monoclinic ordered Sn3.5Ge2.5Pb (space group Cm) by N12 (remark: doubtful: it includes the strain energy of another functional's geometry) -> enthalpy of formation 0.1 eV atom⁻¹